DFT results

crystal & space group & method & calculated bandgap [eV] \\
\hline
diphosphorus trisulfide (P$_{2}$S$_{3}$) & P2$_{1}$/c, monoclinic & HSE06+D3(BJ) & 3.2 \\
AgAuAl2S4 & I-4 & B1WC & 2.4 \\
antiperovskite Fe$_{3}$NPd & - & HSE12 & 0.0 \\
InAg$_{3}$ intermetallic & Pmmm, orthorhombic & optB88-vdW & 0.0 \\